Computed values

With B3LYP-D4/C-PCM with no outer waters, we obtain for [Cu(C6H5O3)(H2O)4]+ (solvent: water) (octahedral, doublet, ligand bound by 1 carbonyl O and 1 phenolic O; ligand, in any protonation state: maltolate) a bond length Cu–O(phenolic) of 1.942 Å, a bond length from Cu to the ligand's carbonyl O of 1.991 Å, a shortest Cu–OH2 bond length of 2.039 Å and a length of the longest copper–water bond of 2.427 Å.